compound & case & functional & remark & O–Ga bond length [Å] & O–Ta bond length to the adsorbate [Å] \\
\hline
pristine am-InGaZnO4 surface & surface O atom (bonded to Ga, and to Ta of the adsorbate; 0.4 Å above the adsorbate-free surface's top heavy atom) beside intact adsorbed Ta(NMe2)5, coverage 0.86 per nm² & r2SCAN+rVV10 & one small patch, and a learned potential made the glass; partly dissociated, with a bond stretched by over 18%; at best metastable, as a reacted form is lower; a bond of the surface opens & 1.81 & 1.92 \\